Computed values

formula, space group, system, theory, remark, result
Al₃CuNiCo, Cmcm, -, r²SCAN+rVV10, -, density of states within about 0.4 eV of the Fermi energy 0.465 states/eV per atom
MoFeNi2P2, Amm2, -, GGA-PBE, -, density of states within about 0.4 eV of the Fermi energy 0.631 states/eV per atom; DOS spin polarization near EF -32.96 %; highest spin moment of any atom 1.970 μ_B
W3NbS8, P-6m2, +3% biaxial strain in the (0001) plane, GGA-PBE, doubtful, density of states within about 0.4 eV of the Fermi energy 0.191 states/eV per atom
ZrSn₃Se₆Te₂, Pm, -, r²SCAN+rVV10, -, density of states within about 0.4 eV of the Fermi energy 0.187 states/eV per atom
Ni₄CoSi₁₀, R3̄m, biaxially strained by +2.4% in the (0001) plane, DFT-LDA, -, density of states within about 0.4 eV of the Fermi energy 0.249 states/eV per atom; average in-plane stress (tensile positive) 7.595 GPa
H₂MnFeO₄, Pmc2₁, "-1.5% [010] uniaxial strain, lateral dimensions fixed", GGA-PBEsol, doubtful: the cell isn't fully relaxed, density of states within about 0.4 eV of the Fermi energy 0.463 states/eV per atom; DOS spin polarization near EF -37.32 %; highest spin moment of any atom 3.359 μ_B; ΔE vs. the undeformed cell 29.67 meV per atom; longitudinal stress in uniaxial tension (+) or compression (−) -4.759 GPa
Sn₃PtP₂, P1, -, GGA-PBE, -, density of states within about 0.4 eV of the Fermi energy 0.204 states/eV per atom
Y5Ni2Bi, I4/mcm, -, GGA-PBE, "doubtful: the average over energy may be far from the value at the Fermi level itself, and can even change the other way", density of states within about 0.4 eV of the Fermi energy 1.028 states/eV per atom